DFT results

| formula | symmetry | system | method | remark | result |
|---|---|---|---|---|---|
| Na3As-type sodium antimonide | - | (0001)-plane biaxial strain: -1.5% | DFT (PBEsol) | - | average electron effective mass 0.07 m_0 |
| In2S2Se | P-3m1 | - | PBE+D3(BJ) | - | mass per unit volume 4.610 g/cm3; average nearest-neighbor distance 2.493 angstrom; unit cell dimension a 3.959 angstrom; cell parameter along the c axis 9.891 angstrom; average nearest-neighbor distance at the 4-coordinate In site 2.516 angstrom |
| MnPd2 | Pnma | uniaxial [001] strain of +1.5%, laterally clamped | CHGNet 0.3.0 (machine-learned potential) | doubtful: it relaxed to a cell whose proportions differ from the given one's by over 8% | E(ε) − E(0) 1.280 meV atom⁻¹; uniaxial stress σ (positive in tension) 1.966 GPa |
| InAl3As4 | Cm | uniaxial [001] strain of +2%, laterally clamped | SevenNet-l3i5+D3(BJ) (machine-learned potential) | - | E(ε) − E(0) 3.237 meV atom⁻¹; uniaxial stress σ (positive in tension) 2.116 GPa |
| ZrNbCN | P4mm | +1.5% uniaxial strain along [001] | PW91 | - | calculated electronic band gap 0.00 eV |
| SnPtS2Se2 | P3m1 | +1.2% axial strain in the [1-100] direction | PBE+D3(BJ) | doubtful: the gap is so narrow that the bands may be crossed or inverted | calculated lowest direct bandgap 1.013 eV |
| HfZrO4 (HZO) | I-4m2 | +4.5% shear deformation between [110] and [001] | HSE06+D3(BJ)-ATM | - | calculated electronic band gap 5.74 eV |
| MnWSn | P63/mmc | - | DFT (PBEsol) | - | net magnetization 0.70 μB per atom |